DFT results

crystal	space group	system	method	ρ₀λ product along a (constant mean free path approximation) [×10⁻¹⁶ Ω m²]	resistivity–mean free path product for transport along c, constant-λ approximation [×10⁻¹⁶ Ω m²]	ρ×λ figure of merit (constant mean free path, from the isotropic average of the conductivity tensor) [×10⁻¹⁶ Ω m²]
NiHf4P	P4/mcc	r²SCAN geometry	HSE06 hybrid DFT	23.7	13.9	19.2